Computed values

compound  space group  method  electron band mass [mₑ]
Cd2ZnSeTeS  Cc  PBEsol+D3(BJ)  0.10